Computed values

DFT (r2SCAN) run on Lu2Zr3O9 (#2) (remark: without LO-TO splitting) finished: highest zone-center phonon = 841 cm⁻¹
DFT (r2SCAN) run on Pt5Al2O4 (P3m1) finished: volume = 12 Å³ per atom
DFT (r2SCAN) run on Ag2CuTaTe4 (#111), (210)-oriented surface (remark: may be polar) finished: surface energy = 0.5 J/m²
r2SCAN+rVV10 run on Mg3H2O2 (#166) finished: density = 2.61 g/cm³, energy above competing phases = 41 meV/atom, cohesive energy = 4.07 eV/atom
DFT (r2SCAN) run on Ni3As2Se (#194), spin-orbit: if heavy finished: resistivity at 300 K of a square wire 8 nm wide in r2SCAN, with any correction for spin-orbit coupling = 30.7 μΩ cm
hybrid DFT (HSE06) run on ZnGa2GeP4 (I-42m) finished: calculated least direct gap = 2.14 eV, calculated band gap with spin-orbit coupling = 2.02 eV
r2SCAN+rVV10 run on Sn4Bi3 (#220) finished: shear modulus = 10 GPa, Young's modulus = 29 GPa
r2SCAN+rVV10 run on zinc-blende AlSb, (331)-oriented surface (remark: may be polar) finished: surface energy = 1.0 J/m²
r2SCAN+U run on KNiO2 (#19) finished: largest atomic moment = 1.80 μB, magnetisation = 0.00 T, lead of parallel spins over the best other order = -175.5 meV per magnetic atom
r2SCAN with the coupling to phonons run on LaY2Mg (#166), spin-orbit: if heavy finished: Sommerfeld coefficient γ in r2SCAN, with any correction for spin-orbit coupling = 14.63 mJ/(mol K²)
hybrid DFT (HSE06) run on KBeInSiS4 (#5) finished: calculated band gap = 2.8 eV
AMSET (on r2SCAN's bands) run on MgGa2SnAs4 (#82), wavelength: 670, thickness: 2500, diameter: 30, bias: 5, gap: HSE06, bands: semilocal finished: mobility of electrons in the photodiode = 4350.8 cm²/(V s), mobility of holes in the photodiode = 219.7 cm²/(V s)